{"compound": "GaB2NSb2", "space_group": "P3m1", "method": "DFT-r2SCAN", "volume [Å^3/atom]": 16.2}
{"compound": "NbW", "space_group": "Cmmm", "method": "MS2", "volume [Å^3/atom]": 16.6}